Computed values

1. rutile tin(IV) oxide, Al_Sn-Ga_Sn pair, charge -1, spin 1/2, about Cs symmetry, nucleus: Sn with 6 O at 2.04 to 2.19 Å, 2.19 Å from the atom with the most spin: r²SCAN on HSE06 geometries (remark: the isotropic part lacks core polarization) Fermi contact term of the ¹¹⁹Sn hyperfine interaction 155 MHz, anisotropic part (A∥ − a)/2 of the ¹¹⁹Sn hyperfine interaction 7.60 MHz